Calculated properties

| Crystal | Symmetry | Case | observed | Method | Remark | Result |
|---|---|---|---|---|---|---|
| TiSi | Cmmm | +2.4% biaxial strain in the (100) plane, other dimensions held | - | WC | - | electronic density of states near the Fermi level (within about 0.2 eV) 0.593 states/eV per atom |
| HfZr<sub>2</sub>NbN<sub>4</sub> | Cmmm | (001) plane strained biaxially by +1.5% | - | GGA-PBEsol | - | theoretical band gap 0.00 eV |
| TiHfSi | P63/mmc | +1.2% biaxial strain in the (0001) plane | - | DFT-LDA | doubtful | electronic density of states near the Fermi level (within about 0.2 eV) 0.382 states/eV per atom |
| LaCuOSe | P4/nmm | (001) plane strained biaxially by +3% | unstrained LaCuOSe (ZrCuSiAs type, P4/nmm): band gap 2.8 eV | GGA-PBEsol | - | theoretical direct band gap 1.356 eV |